When K2LiRhH6 in P-3m1 is calculated with r2SCAN, the K 3p orbital occupancy per atom is 6.0, the K 3p-band center vs. VBM (occupied states) is -12.46 eV, the Rh 4d orbital occupancy per atom is 8.4, the Rh 4d-band center vs. VBM (occupied states) is -0.94 eV, the H 1s orbital occupancy per atom is 1.3 and the H 1s-band center vs. VBM (occupied states) is -1.79 eV. We ran r2SCAN shifted to the HSE06 gap on LiPr2OsO6 in P21/c and found that its n∞ is 2.22, its ε∞ is 4.91, its refractive index n (λ = 589 nm) is 2.33, its zero-frequency electronic birefringence Δn(0) is 0.075, its double refraction for 589 nm light is 0.124 and its energy at which direct absorption first reaches 1 per micrometre is 2.73 eV.